Ba2IrO4 in I4/mmm, +2.4% shear strain between [100] and [001] by r2SCAN -> mean nearest-neighbor separation 2.214 Å, minimum distance from O to its nearest neighbors 2.005 Å, longest O–neighbour distance in the first coordination sphere 2.060 Å
YMgNS in R-3m by HSE06+D3(BJ) -> calculated minimum direct energy gap 3.116 eV, hole effective mass m$_{h}$* harmonically averaged over directions 1.005 m_0
InAlSb$_{2}$ in P$\bar{4}$m2, at 1 GPa by HSE06 -> calculated band-gap energy 1.34 eV
CdMg$_{2}$SeTe$_{2}$ in C222, on the lattice of CdMg2STe2 by PBEsol -> calculated minimum direct energy gap 0.928 eV
CaH$_{4}$S$_{2}$Br$_{2}$ in C2/m by vdW-DF-cx -> conduction-band effective mass 0.71 m_0
Pb$_{4}$ZnS$_{5}$ in R$\bar{3}$m by LDA (remark: doubtful: it includes the strain energy of another functional's geometry) -> formation energy from the elements -0.57 eV/atom
MgZn$_{4}$SeTe$_{4}$ in Imm2, +2.4% uniaxial strain along [001], other dimensions held by MACE-MPA-0 (machine-learned potential) -> energy difference ΔE with respect to the unstrained lattice 3.105 meV per atom, σ$_{uniaxial}$ (tensile > 0) 1.394 GPa
TiNb$_{2}$Fe$_{2}$Pd in I4mm by HSEsol (remark: doubtful: the cells may be in different spin or electronic states, so their differences needn't come from the stated change) -> ΔH$_{mix}$ relative to Ti$_{3}$Fe$_{2}$Pd (P4/mmm) and Nb$_{3}$Fe$_{2}$Pd (P4/mmm) 111.6 meV per atom
Ti$_{3}$Pt$_{2}$PdIn$_{2}$Al in Amm2 by HSE06 -> formation energy from the elements -0.77 eV/atom
MnP-type nickel monogermanide by OFR2 -> average DOS within approximately ±0.2 eV of the Fermi level 0.310 states/eV per atom
NaRhSe$_{2}$ in P$\bar{3}$m1 by r2SCAN -> direction-averaged lattice contribution to the thermal conductivity at room temperature 8.830 W/mK, 300 K lattice thermal conductivity (LTC) transverse to the c axis 12.10 W/mK, lattice thermal conductivity parallel to c (300 K) 2.296 W/mK, directionally averaged lattice thermal conductivity at room temperature without isotope scattering 9.070 W/mK
VIr2Zn in P4/mmm, at 2 GPa by r²SCAN+D3(BJ) -> average DOS within approximately ±0.2 eV of the Fermi level 0.709 states/eV per atom, ⟨v$_{F}$⟩ 5.155 10⁵ m/s
TiPtRhZn in I$\bar{4}$m2 by vdW-DF -> formation energy from the elements -0.85 eV/atom
Li$_{3}$Tl in Fm$\bar{3}$m, at 4.5 GPa by SOGGA -> lowest ω$_{opt}$(Γ) (< 0 if imaginary) 233.9 1/cm
Sn$_{2}$PdTeS$_{4}$Se in P1 by r²SCAN+D3(BJ) -> mean atomic volume 23.6 Å^3/atom
Ag$_{2}$ZnSiS$_{4}$ in Pc, +3% biaxial strain in the (010) plane, other dimensions held by r2SCAN (remark: without LO-TO splitting) -> highest-frequency Γ mode without LO–TO splitting 494 1/cm
Mg$_{4}$O$_{3}$F$_{2}$ in C2/m by r2SCAN -> mean atomic volume 10.3 Å^3/atom
HgGeO3 in R-3c, #167 by BEEF-vdW -> formation energy from the elements -0.91 eV/atom
Pt$_{6}$CdAg$_{3}$ in Pm, +0.75% biaxial strain in the (010) plane by WC -> calculated band-gap energy 0.00 eV
Ta2Mn in I4/mmm by r2SCAN -> a 3.091 Å, lattice constant c 9.729 Å, mass density 14.89 g cm⁻³, mean nearest-neighbor separation 2.654 Å
Mo$_{3}$PtSe$_{8}$ in R$\bar{3}$ by v2-sregTM -> average DOS within approximately ±0.4 eV of the Fermi level 0.366 states/eV per atom, spin polarisation near the Fermi level -42.35 %, largest atomic spin magnetic moment 1.478 Bohr magnetons
W$_{3}$Ta in Pm$\bar{3}$n by PET-OMAD-S (machine-learned potential) -> VRH shear modulus G 112.4 GPa, E$_{VRH}$ 295.6 GPa, elastic stiffness constant C$_{11}$ 488.6 GPa, elastic stiffness constant C$_{12}$ 155.9 GPa, elastic stiffness constant C$_{44}$ 85.99 GPa, polycrystalline Poisson's ratio ν (Hill average) 0.315
In$_{2}$GaF$_{5}$ in I4mm, +1% uniaxial strain along [110] by HSE06 -> calculated band-gap energy 3.36 eV
Gd$_{6}$Ga$_{2}$CO in Fm$\bar{3}$m by r2SCAN -> polycrystalline Poisson's ratio ν (Hill average) 0.220, longitudinal sound speed in the polycrystalline material 4.368 km s⁻¹, polycrystalline transverse sound velocity 2.616 km s⁻¹, θ$_{D}$ from the mean sound velocity 304.9 K
Ta$_{2}$CO in P3m1 by HSE06 -> bulk modulus K 225 GPa
Ta3NbCo4Ge4 in P-43m by r2SCAN -> mean atomic volume 15.2 Å^3/atom
Cu$_{2}$Si in R$\bar{3}$m by HSE06 -> average DOS within approximately ±0.2 eV of the Fermi level 0.189 states/eV per atom, VRH shear modulus G 35.46 GPa, E$_{VRH}$ 96.88 GPa, elastic stiffness constant C$_{11}$ 175.8 GPa, elastic stiffness constant C$_{12}$ 100.6 GPa, elastic stiffness constant C$_{13}$ 78.61 GPa
AlZn3 in Pm-3m, on the lattice of AlPd3 by HSE06 (remark: without LO-TO splitting) -> highest-frequency Γ mode without LO–TO splitting 259 1/cm
VAu in P4/nmm by N12 -> net spin moment 0.00 μB/atom
Al2Ga3BP6 in Pmm2 by vdW-DF2 -> hole effective mass m$_{h}$* harmonically averaged over directions 0.274 m_0
HfS3 in P21/m, -3% uniaxial strain along [010] by r²SCAN+D3(BJ) -> energy difference ΔE with respect to the unstrained lattice 10.03 meV per atom, σ$_{uniaxial}$ (tensile > 0) -5.296 GPa
CsRbBr$_{2}$F$_{2}$ in I4mm by r2SCAN -> calculated band-gap energy 2.72 eV